Calculated properties

We ran r2SCAN+U on MoKCs₂F₆ (#225) and found that its rate of change of the band gap with pressure is 102 meV/GPa, its calculated derivative of the band gap with respect to ln V is -3.90 eV, its calculated hydrostatic deformation potential of the lowest direct gap (dE/d ln V) is -4.20 eV, its logarithmic volume derivative of the magnetic moment is 0.01 and its inverse volume compressibility is 38.4 GPa.

When LiInI₄O₁₂ (#2) is calculated with r2SCAN+rVV10, the rate of change of the band gap with pressure is -12.3 meV/GPa, the calculated derivative of the band gap with respect to ln V is 0.48 eV, the calculated hydrostatic deformation potential of the lowest direct gap (dE/d ln V) is 0.26 eV and the inverse volume compressibility is 38.8 GPa.

We ran r2SCAN+U+rVV10 on beta-TiBr3 (P63/mcm) and found that its rate of change of the band gap with pressure is -26.6 meV/GPa, its calculated derivative of the band gap with respect to ln V is 0.36 eV, its calculated hydrostatic deformation potential of the lowest direct gap (dE/d ln V) is 0.36 eV, its logarithmic volume derivative of the magnetic moment is 0.21 and its inverse volume compressibility is 13.5 GPa.

When Na4Ga3Ge3O12Cl (P-43n) is calculated with r2SCAN meta-GGA, the rate of change of the band gap with pressure is 46.5 meV/GPa, the calculated derivative of the band gap with respect to ln V is -2.63 eV, the calculated hydrostatic deformation potential of the lowest direct gap (dE/d ln V) is -2.63 eV and the inverse volume compressibility is 56.4 GPa.

We ran r2SCAN meta-GGA on La2Cu(SeO3)4 (P21/c) and found that its rate of change of the band gap with pressure is 8.4 meV/GPa, its calculated derivative of the band gap with respect to ln V is -0.38 eV, its calculated hydrostatic deformation potential of the lowest direct gap (dE/d ln V) is -0.41 eV, its logarithmic volume derivative of the magnetic moment is -0.03 and its inverse volume compressibility is 45.8 GPa.

When CaLaAsSe (R3m) is calculated with r2SCAN+rVV10, the rate of change of the band gap with pressure is -43.9 meV/GPa, the calculated derivative of the band gap with respect to ln V is 2.56 eV, the calculated hydrostatic deformation potential of the lowest direct gap (dE/d ln V) is 2.22 eV and the inverse volume compressibility is 58.2 GPa.

We ran r2SCAN+rVV10 on beta-GeS2 (P21/c) and found that its rate of change of the band gap with pressure is 25.3 meV/GPa, its calculated derivative of the band gap with respect to ln V is -0.32 eV, its calculated hydrostatic deformation potential of the lowest direct gap (dE/d ln V) is -0.26 eV and its inverse volume compressibility is 12.7 GPa. Experimentally, GeS2 (amorphous) has a bulk modulus of 13.5 GPa.

We ran r2SCAN meta-GGA on CaSi₂B₂O₈ (#2) and found that its rate of change of the band gap with pressure is 3.0 meV/GPa, its calculated derivative of the band gap with respect to ln V is -0.49 eV, its calculated hydrostatic deformation potential of the lowest direct gap (dE/d ln V) is -0.97 eV and its inverse volume compressibility is 162 GPa. In the lab, CaSi2B2O8 (danburite, Pnma) shows a bulk modulus of 113.6 GPa (single crystal, isothermal, K' fixed at 4, single-crystal X-ray diffraction).

When cheremnykhite (V₂Zn₃Pb₃TeO₁₄) is calculated with r2SCAN meta-GGA, the rate of change of the band gap with pressure is -36.0 meV/GPa, the calculated derivative of the band gap with respect to ln V is 2.37 eV and the inverse volume compressibility is 65.9 GPa.

We ran r2SCAN+U on CrAl₂F₉ (#164) and found that its rate of change of the band gap with pressure is 25.5 meV/GPa, its calculated derivative of the band gap with respect to ln V is -3.35 eV, its calculated hydrostatic deformation potential of the lowest direct gap (dE/d ln V) is -3.35 eV, its logarithmic volume derivative of the magnetic moment is 0.05 and its inverse volume compressibility is 132 GPa.

We ran r2SCAN+rVV10 on C13H9CoNO5 (Imma) and found that its rate of change of the band gap with pressure is 1.9 meV/GPa, its calculated derivative of the band gap with respect to ln V is -0.05 eV, its calculated hydrostatic deformation potential of the lowest direct gap (dE/d ln V) is -0.04 eV, its logarithmic volume derivative of the magnetic moment is -0.08 and its inverse volume compressibility is 25.3 GPa.

We ran r2SCAN+U on SnNiF₄ (#2) and found that its rate of change of the band gap with pressure is -75.9 meV/GPa, its calculated derivative of the band gap with respect to ln V is 2.74 eV, its calculated hydrostatic deformation potential of the lowest direct gap (dE/d ln V) is 3.39 eV, its logarithmic volume derivative of the magnetic moment is 0.01 and its inverse volume compressibility is 36.1 GPa.

When LaTeCl (#62) is calculated with r2SCAN+rVV10, the rate of change of the band gap with pressure is -35.6 meV/GPa, the calculated derivative of the band gap with respect to ln V is 2.20 eV, the calculated hydrostatic deformation potential of the lowest direct gap (dE/d ln V) is 2.20 eV and the inverse volume compressibility is 61.9 GPa.

We ran r2SCAN+U on CuFe₂As₂O₁₀H₂ (#2) and found that its rate of change of the band gap with pressure is -28.9 meV/GPa, its calculated derivative of the band gap with respect to ln V is 1.91 eV, its logarithmic volume derivative of the magnetic moment is 0.00 and its inverse volume compressibility is 65.9 GPa.

We ran r2SCAN+rVV10 on C₂H₃CdCl₂N₃S (#14) and found that its rate of change of the band gap with pressure is -76.4 meV/GPa, its calculated derivative of the band gap with respect to ln V is 1.35 eV, its calculated hydrostatic deformation potential of the lowest direct gap (dE/d ln V) is 1.39 eV and its inverse volume compressibility is 17.7 GPa.

We ran r2SCAN+U on VCrInF₆ (#149) and found that its rate of change of the band gap with pressure is -8.6 meV/GPa, its calculated derivative of the band gap with respect to ln V is 0.32 eV, its calculated hydrostatic deformation potential of the lowest direct gap (dE/d ln V) is -0.19 eV, its logarithmic volume derivative of the magnetic moment is 0.01 and its inverse volume compressibility is 36.9 GPa.

We ran r2SCAN+rVV10 on LaKGeS₄ (#4) and found that its rate of change of the band gap with pressure is -96.5 meV/GPa, its calculated derivative of the band gap with respect to ln V is 2.34 eV, its calculated hydrostatic deformation potential of the lowest direct gap (dE/d ln V) is 1.03 eV and its inverse volume compressibility is 24.2 GPa.

We ran r2SCAN+rVV10 on C₈H₁₆O₅Sn (#15) and found that its rate of change of the band gap with pressure is -105 meV/GPa, its calculated derivative of the band gap with respect to ln V is 1.89 eV, its calculated hydrostatic deformation potential of the lowest direct gap (dE/d ln V) is 1.71 eV and its inverse volume compressibility is 18.0 GPa.

We ran r2SCAN meta-GGA on HfCaTeO₆ (#163) and found that its rate of change of the band gap with pressure is 43.0 meV/GPa, its calculated derivative of the band gap with respect to ln V is -3.95 eV, its calculated hydrostatic deformation potential of the lowest direct gap (dE/d ln V) is -3.51 eV and its inverse volume compressibility is 91.9 GPa.

We ran r2SCAN+rVV10 on Rb₅GeP₃ (#62) and found that its rate of change of the band gap with pressure is 15.0 meV/GPa, its calculated derivative of the band gap with respect to ln V is -0.30 eV and its inverse volume compressibility is 20.3 GPa.

When Sr12Mn6O23 (P-1) is calculated with r2SCAN+U, the rate of change of the band gap with pressure is 21.8 meV/GPa, the calculated derivative of the band gap with respect to ln V is -2.74 eV, the logarithmic volume derivative of the magnetic moment is 0.35 and the inverse volume compressibility is 126 GPa.

When CH5B9Br5Cs (P4/nmm) is calculated with r2SCAN+rVV10, the rate of change of the band gap with pressure is -81.0 meV/GPa, the calculated derivative of the band gap with respect to ln V is 0.99 eV, the calculated hydrostatic deformation potential of the lowest direct gap (dE/d ln V) is 1.28 eV and the inverse volume compressibility is 12.2 GPa.

We ran r2SCAN+U on AgNiO₅As (#2) and found that its rate of change of the band gap with pressure is 3.3 meV/GPa, its calculated derivative of the band gap with respect to ln V is -0.22 eV, its calculated hydrostatic deformation potential of the lowest direct gap (dE/d ln V) is -0.40 eV, its logarithmic volume derivative of the magnetic moment is 0.41 and its inverse volume compressibility is 66.0 GPa.

When IrCa₃SrO₆ (#5) is calculated with r2SCAN meta-GGA, the rate of change of the band gap with pressure is -13.3 meV/GPa, the calculated derivative of the band gap with respect to ln V is 1.52 eV, the calculated hydrostatic deformation potential of the lowest direct gap (dE/d ln V) is 1.17 eV, the logarithmic volume derivative of the magnetic moment is 0.30 and the inverse volume compressibility is 115 GPa.